{"compound": "MgHfSn2 intermetallic", "space_group": "R-3m, no. 166", "system": "(10-10) facet, 3.8 Å film", "method": "hybrid DFT (HSE06)", "WF [eV]": 4.14}
{"compound": "Cd5Zn2Te7", "space_group": "R3m", "system": "Bi substituting for Te (site 5 of 7), 1 in 21", "method": "DFT (r2SCAN)", "cell length a [angstrom]": 4.533, "lattice constant c [angstrom]": 78.77, "average nearest-neighbor distance at the 4-coordinate dopant site [angstrom]": 2.839, "relative change in mean atomic volume [%]": 0.221}
{"compound": "Li2BaSrSb2", "space_group": "P-3m1", "method": "hybrid DFT (HSE06)", "conduction-band effective mass [mₑ]": 0.37}
{"compound": "Li3AlGa2O6", "space_group": "Cm", "method": "r²SCAN+D3(BJ)", "theoretical minimum vertical band gap [eV]": 1.815}
{"compound": "LaPt2Ge", "space_group": "Cmcm", "method": "hybrid DFT (HSE06)", "density of states N(E) averaged over approximately E_F ± 0.2 eV [states/eV per atom]": 0.522}
{"compound": "AlTiSiN", "space_group": "P63mc, no. 186", "system": "(10-10) facet, 9.8 Å film", "method": "DFT (PBEsol)", "remark": "doubtful: the cells may differ in a second way, such as a distortion that only some of them made, so their differences needn't come from the stated change", "density of states N(E) averaged over approximately E_F ± 0.2 eV [states/eV per atom]": 0.531}
{"compound": "Cu4MnSi2S7", "space_group": "P1, no. 1", "method": "DFT (r2SCAN)", "maximum local spin moment [μ_B]": 4.302}
{"compound": "PbSn4S5", "space_group": "I4", "system": "neutral S-on-Sn antisite, 30-atom cell", "method": "HISS", "remark": "doubtful: the cells may differ in a second way, such as a distortion that only some of them made, so their differences needn't come from the stated change", "theoretical width of the largest electronic gap close to E_F [eV]": 0.771, "theoretical gap between the highest occupied and lowest unoccupied levels [eV]": 0.771}
{"compound": "Ir3ZnGa2", "space_group": "P4/mmm", "system": "(110) surface, 8.5 Å film", "method": "DFT (r2SCAN)", "specific surface energy [J/m^2]": 1.84}
{"compound": "Rh2Pt intermetallic", "space_group": "Pnma, no. 62", "system": "(100) facet, 8.1 Å film", "method": "DFT (r2SCAN)", "WF [eV]": 4.72}
{"compound": "GaAlAsSb", "space_group": "Cm, no. 8", "system": "Mg substitutional on Ga (site 1 of 3), 1 in 9", "method": "DFT (PBEsol)", "remark": "doubtful", "substitution energy [eV]": 0.04}
{"compound": "SrIn5", "space_group": "Cmmm", "system": "(100) surface, 7.0 Å film", "method": "DFT (r2SCAN)", "remark": "doubtful", "density of states N(E) averaged over approximately E_F ± 0.2 eV [states/eV per atom]": 0.440}
{"compound": "stannite-type Cu2MnGeSe4", "system": "neutral antisite Se on the Ge sublattice, 32-atom cell, from the pure elements", "method": "DFT (PBEsol)", "defect formation enthalpy ΔH_f [eV]": 1.70}
{"compound": "molybdenum nitride Mo2N3", "space_group": "Cm, no. 8", "system": "(010) facet, 4.3 Å film", "method": "MACE-MPA-0 (machine-learned potential)", "specific surface energy [J/m^2]": 1.66}
{"compound": "aluminum zirconium carbide Al4Zr2C5", "space_group": "R-3m, no. 166", "system": "Au substitutional on Zr, 1 in 8", "method": "r²SCAN+SOC", "density of states N(E) averaged over approximately E_F ± 0.4 eV [states/eV per atom]": 0.196}
{"compound": "YNiCuSi2", "space_group": "I-4m2", "method": "PET-OMat-S (machine-learned potential)", "V/N [Å^3/atom]": 15.3}
{"compound": "TiPdZnAl intermetallic", "space_group": "F-43m, no. 216", "method": "DFT (PBEsol)", "V/N [Å^3/atom]": 14.6}
{"compound": "Y3LuNi16Cd4 intermetallic", "space_group": "P-43m, no. 215", "method": "BEEF-vdW", "E_form [eV atom⁻¹]": -0.36}
{"compound": "BaTiF6", "space_group": "R-3m", "system": "(11-20) surface, 7.4 Å film", "method": "hybrid DFT (HSE06)", "average nearest-neighbour interatomic distance [angstrom]": 1.970, "slab thickness between the outermost nuclei [angstrom]": 6.403, "shortest interatomic contact [angstrom]": 1.811}
{"compound": "scandium ruthenium boride Sc2Ru6B", "space_group": "Fm-3m, no. 225", "method": "HSE12s", "theoretical E_gap [eV]": 0.00}
{"compound": "lanthanum zinc platinum oxide La2ZnPtO6", "space_group": "R-3, no. 148", "system": "neutral La-site vacancy, 30-atom cell", "method": "DFT (PBEsol)", "remark": "doubtful: the moment doesn't fit the electron count, so bands are partly filled on this k-mesh", "total spin magnetic moment of the cell [μ_B]": 2.486, "maximum local spin moment [μ_B]": 0.481}
{"compound": "hP12-WB2", "space_group": "P63/mmc", "system": "Mn substituting for W, 1 in 16", "method": "DFT (PBEsol)", "density of states N(E) averaged over approximately E_F ± 0.4 eV [states/eV per atom]": 0.279}
{"compound": "Fe2PtAl3 intermetallic", "space_group": "P4/mmm, no. 123", "method": "DFT (PBEsol)", "cell length a [angstrom]": 2.912, "lattice constant c [angstrom]": 8.703}
{"compound": "TaGa2Al", "space_group": "I4/mmm", "system": "(100) surface, 11.4 Å film", "method": "DFT (r2SCAN)", "average nearest-neighbour interatomic distance [angstrom]": 2.684, "slab thickness between the outermost nuclei [angstrom]": 9.719, "shortest interatomic contact [angstrom]": 2.638}
{"compound": "GeSi7C2", "space_group": "Cm, no. 8", "method": "GFN1-xTB (tight binding)", "V/N [Å^3/atom]": 17.9}
{"compound": "BiTeS", "space_group": "C2/m", "system": "(001) surface, 22.5 Å film", "method": "vdW-DF3-opt2", "conduction band minimum below the vacuum level [eV]": 4.57}
{"compound": "barium strontium oxide BaSr2O3", "space_group": "Immm, no. 71", "system": "(100) facet, 3.7 Å film", "method": "hybrid DFT (HSE06)", "conduction band minimum below the vacuum level [eV]": 0.98}
{"compound": "plutonium nickel carbide PuNiC2", "space_group": "Amm2, no. 38", "system": "(010) facet, 9.0 Å film", "method": "DFT (PBEsol)", "total magnetic moment per atom [Bohr magnetons per atom]": 1.36}
{"compound": "HfTi3Sn2 intermetallic", "space_group": "Amm2, no. 38", "method": "optB88-vdW", "theoretical E_gap [eV]": 0.00}
{"compound": "rhodium iridium telluride RhIr2Te6", "space_group": "C2/m, no. 12", "method": "DFT-LDA", "density of states N(E) averaged over approximately E_F ± 0.4 eV [states/eV per atom]": 0.314}
{"compound": "zinc tungsten oxide Zn2WO4", "space_group": "C2/c, no. 15", "system": "(001) facet, 4.3 Å film", "method": "HISS", "remark": "doubtful: the cells may differ in a second way, such as a distortion that only some of them made, so their differences needn't come from the stated change", "theoretical minimum vertical band gap [eV]": 2.050}
{"compound": "TiCu2 intermetallic", "space_group": "P6/mmm, no. 191", "method": "EAM (force field)", "V/N [Å^3/atom]": 14.0}